Computed values

PET-OMat-S (machine-learned potential) gives NiSe2 in P6_3/mmc (remark: doubtful: it includes the strain energy of another functional's geometry) an E − E_pyrite of 121.9 meV per atom.